At the rVV10 level, Ga2NP [P-3m1, no. 164] (at 4.5 GPa) shows a cell length a of 3.230 Å, a c-axis length of 14.63 Å, a ρ of 4.634 g/cc, an avg. NN distance rNN of 2.139 Å, a min. N–1NN distance of 1.865 Å and a longest N bond length in the first coordination shell of 1.865 Å.

According to r²SCAN, SrH2 [Fm-3m] (remark: without LO-TO splitting) has a top zone-centre optical mode of 884 cm^-1.

According to GFN1-xTB (tight binding), In6P5As [Cm, no. 8] has a cell volume per atom of 26.8 Å³ per atom.

According to MACE-MPA-0 (machine-learned potential), Lu2YSc3O9 [P3m1, no. 156] has a lowest zone-centre optic mode frequency (negative when imaginary) of 57.88 cm^-1.

At the GGA-PBEsol level, B20 manganese monogermanide (-0.75% biaxial strain in the (001) plane) shows a ρ of 8.345 g/cc, an avg. NN distance rNN of 2.379 Å, a min. Ge–1NN distance of 2.379 Å, a longest Ge bond length in the first coordination shell of 2.899 Å and a strain along the (001) plane normal of 0.439 %.

According to r²SCAN, ordered Cd0.75Hg0.25S [P3m1, no. 156] (+1% uniaxial strain along [11-20]) has a calculated energy band gap of 0.91 eV.

According to GGA-PBE, ZrNbF6 [Fm-3m, no. 225] (+0.5% biaxial strain in the (111) plane) has a cell volume per atom of 18.3 Å³ per atom.

According to LDA, ordered BaZr0.5Ti0.5Se3 [Pmm2, no. 25] (remark: doubtful: it includes the strain energy of another functional's geometry) has a formation energy per atom of -1.61 eV atom⁻¹.